DD-RSH-CAM run on MgNiF6 (R-3) finished: calculated band gap = 7.58 eV
DFT (r2SCAN) run on Ti5Al4Si (P4/m) finished: calculated band gap = 0.00 eV
DFT (r2SCAN) run on NiSn3As4 (I-42m), (112) surface (remark: on the NiSn3 side of (112), next to Ni) finished: energy of H2's fragments side by side in r2SCAN = 0.32 eV
DFT (r2SCAN) run on Be2Ge2AsP3 (Pc) finished: bulk modulus = 87 GPa
DFT (r2SCAN) run on CuMg24Cd7O31F(110) surface (Cm) finished: surface energy = 1.29 J/m²
r2SCAN+rVV10 run on Ba5Ir6B6 (I4/mmm) finished: largest atomic moment = 0.13 μB, magnetisation = 0.02 T, size of the spin polarisation at Fermi level = 11 %
DFT (r2SCAN) run on TlBa6In2Ta3O18 (I4/m) finished: volume = 14.5 Å³ per atom
r2SCANh run on Ag47BiS24 (Amm2) finished: net magnetic moment = 0.00 μB per atom
DFT (PBEsol) run on YHf3N5(132) surface (Cmcm) finished: surface energy = 1.84 J/m²
an optimally tuned hybrid with spin-orbit coupling run on Cd3In3As2PSe3 (Cm) finished: calculated band gap = 0.95 eV
DFT (r2SCAN) run on AcGaO3 (R-3c) finished: density = 9.30 g/cm³, cohesive energy = 5.94 eV/atom
r2SCAN+rVV10 run on Ag2CuNbTe4 (P-42m) finished: density = 6.19 g/cm³, energy above competing phases = -1 meV/atom, cohesive energy = 3.69 eV/atom
r2SCAN+D4 run on Sb8Te (R3) finished: shear modulus = 24 GPa, Young's modulus = 58 GPa
DFT (r2SCAN) run on TiNbCuZnGa4(111) surface (P4/mmm) finished: surface energy = 1.68 J/m²
DFT (r2SCAN) run on Ti9N7(101) surface (C2/m) finished: surface energy = 2.00 J/m²
DFT (r2SCAN) run on ordered GeTe0.5S1.5(110) surface (I-4) finished: surface energy = 0.53 J/m²
hybrid DFT (HSE06) run on ZnZrN2 (P2/m) finished: net magnetic moment = 0.00 μB per atom
DFT (r2SCAN) run on Mn4FeCr7N12 (P4mm) finished: largest atomic moment = 3.34 μB, magnetisation = 0.00 T, size of the spin polarisation at Fermi level = 0.00 %, lead of parallel spins over the best other order = -133 meV per magnetic atom
DFT (r2SCAN) run on Ruddlesden-Popper barium orthoplumbate (I4/mmm) finished: net magnetic moment = 0.00 μB per atom
DFT (r2SCAN) run on CsTlTe (P21/m) finished: net magnetic moment = 0.00 μB per atom
DFT (r2SCAN) run on Y3BeBS7 (P63) finished: net magnetic moment = 0.00 μB per atom
DFT (r2SCAN) run on Pd7SnSi2 (I4/mmm) finished: density = 9.82 g/cm³, energy above competing phases = 17 meV/atom, cohesive energy = 4.75 eV/atom, states at Fermi level = 0.30 per eV per atom
DFT (r2SCAN) run on Pr3Nd2Pt2Bi (Fmm2), H interstitial defect (remark: 4f moments left out) finished: binding energy of one added H atom = 1.01 eV, volume that one added H atom takes up = 3.9 Å³, change of the cell's net moment with one H atom added = 0.00 μB
r2SCAN+rVV10 run on K3Y4Te8 (C2/m) finished: density = 4.70 g/cm³, cohesive energy = 4.24 eV/atom